| formula | space group | theory | remark | mixing energy relative to PbO and SrO in the Pbcm structure [meV atom⁻¹] |
|---|---|---|---|---|
| orthorhombic Sr5Pb3O8 | Imm2, No. 44 | rev-vdW-DF2 | doubtful: the cell and its end members may not have kept one structure | 9.244 |